Computed values

PBEsol run on TaZrVN3 (P-6) (remark: without LO-TO splitting) finished: top optical phonon = 723 cm-1